{"compound": "monoclinic La8PtAu2 intermetallic", "space_group": "C2/m", "system": "(110) surface plane, 15.0 Å film", "method": "BLYP", "electron work function [eV]": 1.53}
{"compound": "hexagonal Nb2RuAl3 intermetallic", "space_group": "P63/mmc", "system": "(10-10) surface plane, 13.4 Å film", "method": "DFT (r2SCAN)", "electron work function [eV]": 4.08}